DFT results

When PtTeSe on PdSe2 is calculated with r²SCAN+rVV10 with HSE06 band edges, the electron barrier from the lower sheet into the upper is -0.703 eV.